Simulation summary

CaGdTiNbO₇ (Imma) by r²SCAN → volumetric mass density 5.49 g/cm^3, decomposition energy (negative if stable) 25 meV atom⁻¹, cohesive energy (E_coh) 6.78 eV per atom
NiPtO₃ (R3c) by HSE06 → max. atomic moment 1.68 Bohr magnetons, μ0M 0.00 T, E(lowest non-FM order) − E(FM) -11 meV per magnetic atom
Hf2Nb9Tc (P4/mmm) by r²SCAN → volume per atom 18.2 Å³/atom
Co₄Ge₃Sb₆Te₃ (112̄0) (R3̄), no spin by r²SCAN (remark: may be polar) → surface formation energy 0.94 J m⁻²
Be₇SnTe₈ (P3m1) by r2SCAN+rVV10 → shear modulus μ 37 GPa, elastic modulus 92 GPa
Mn₁₆Ge₃SbTe₈ (C2/m) by r²SCAN → E_form -0.38 eV per atom
PrCu₂Ga₃ (P6/mmm) by r²SCAN (remark: 4f moments left out) → magnetic moment per atom 0.00 μB per atom
Be2SeS (P-4m2), (112) surface by r2SCAN+rVV10 → surface formation energy 0.76 J m⁻²
CdIn₂Sn (P4/mmm) by G₀W₀@r2SCAN → G0W0 quasiparticle lifetime of electrons 2 eV above the Fermi level 12.6 fs, G0W0 electron inelastic scattering length at 2 eV 15.8 nm, G0W0 electron inelastic scattering length at 5 eV 3.4 nm, quasihole lifetime at 2 eV from one-shot GW 8.7 fs, inelastic mean free path (IMFP) of 2 eV holes from G₀W₀ 10.7 nm
AlAs3Te6 (Cm), gap: HSE06, wavelength: 2000, thickness: 500 by r²SCAN → calculated Kane energy EP of the lowest direct interband transition 2.14 eV
Na₂Cd₃TiO₆ (Fddd), temperature: 300 by Boltzmann equation in PET-MAD, on a structure that the potential relaxed and DFT didn't → phonon ⟨Γ/ω⟩ at 300 K (MLIP, BTE) 13.26 %
CoNi₃Si₈ (R3̄m) by r²SCAN → volumetric mass density 4.97 g/cm^3, decomposition energy (negative if stable) 11 meV atom⁻¹, cohesive energy (E_coh) 5.06 eV per atom, density of states at the Fermi level 0.20 per eV per atom